DFT results

hybrid DFT (HSE06) predicts that C interstitial near SiO2 on polar-face 4H-SiC (1.0 Å into the amorphous SiO2 from interface 1, the Si face, (0001), of 4H-SiC against SiO2, bonded to 1 H + 1 O + 1 Si at charge +2, bonded to 1 O + 3 Si at charge -2) (remark: one site in one model; one charge is only metastable; includes a wider rearrangement of the stack; this method missed its lab check; includes rebonding) has a fixed-geometry -2 → -1 level above the valence-band edge of 4H-SiC of 2.01 eV, a structural relaxation energy after vertical charging, q = -2 to q = -1 of 1.77 eV and a mass-weighted atomic displacement on charge capture or emission, ΔQ (-1/-2) of 18.0 amu^½ Å.